Calculated properties

Calculations on NaAlF<sub>4</sub> (sodium aluminum fluoride) (C2) with r2SCAN yield a magnetic moment of 0.0 μB per atom.

Calculations on K<sub>2</sub>PdSe<sub>2</sub> (potassium palladium selenide) (Immm) with r2SCAN+rVV10 yield a magnetic moment of 0.0 μB per atom.

Calculations on CuAlI<sub>4</sub> (copper aluminum iodide) (I-4) with r2SCAN+rVV10 yield a magnetic moment of 0.0 μB per atom.

With r2SCAN+rVV10, we obtain for B1 I5 Pb1 (I-4) a magnetic moment of 0.0 μB per atom.